First-principles data

| formula | symmetry | case | theory | remark | result |
|---|---|---|---|---|---|
| isolated Ga⁰–Br⁰ atom pair | - | lowest electronic state found, unrestricted calculation | scalar-relativistic r2SCAN | - | spin-squared expectation value ⟨S²⟩ at 0.25 Å 0.00; spin-squared expectation value ⟨S²⟩ at 0.3 Å 2.00; spin-squared expectation value ⟨S²⟩ at 0.35 Å 2.01; spin-squared expectation value ⟨S²⟩ at 0.4 Å 2.01; spin-squared expectation value ⟨S²⟩ at 0.45 Å 2.00; spin-squared expectation value ⟨S²⟩ at 0.5 Å 2.00 |
| clean (110) facet of W | - | reaction Mo(PhEt)2 → C16H19Mo* + H* (by C-H scission; Mo(PhEt)2 = bis(ethylbenzene)molybdenum) at a full inhibitor layer of butanethiol (bound by BuSH → C4H9* + S* + ½ H2; 2.7 per nm²), less one molecule per cell,, 1.48 nm² periodic slab, gas held at 10 Pa | transition-state theory on rev-vdW-DF2//r2SCAN+rVV10 | not checked against measurements; with estimated vibrations | Arrhenius activation energy at 250 °C, relative to the adsorbed state 0.01 eV; log10(k/s⁻¹) from the adsorbed state at 250 °C 11.5; log10(k<sub>rev</sub>/s⁻¹) at 250 °C 4.6 |
| 2H-WSe<sub>2</sub>:N (P63/mmc, [N] = 6.7×10²⁰ cm⁻³, 2.08% of Se sites) | - | layered bulk crystal, periodic neutral dopants, pristine r2SCAN+rVV10 cell, no SOC | LAK on r2SCAN+rVV10 geometries | not checked against measurements; its carriers are neither clearly free nor bound | dopant-induced CB edge shift (host-core reference) 0.070 eV; Bloch spectral weight of the CB edge 93 %; N character at the bottom of the conduction band 0.2 %; CBM spin splitting (minority − majority) 0.020 eV |
| alpha-quartz silica | P3<sub>2</sub>21 | N<sub>i</sub> center, charge 0, spin 1/2, about C1 symmetry, nucleus: Si with 4 O at 1.61 Å, 4.23 Å from the atom with the most spin | r2SCAN on HSE06 geometries | the isotropic part lacks core polarization | Si-29 contact hyperfine constant -0.68 MHz; ²⁹Si dipolar hyperfine coupling T (A∥ = a<sub>iso</sub> + 2T) -0.19 MHz |